Computed values

Fe4CoPt5 [P4/mmm, #123]
functional: SevenNet-l3i5 (machine-learned potential)
volume: 13.8 Å³/atom

hcp Ru(10-10), 7.1 Å film
functional: PBE
work function: 4.81 eV
measured: work function = 4.6 eV (single crystal, (10-10) face, recommended from several methods)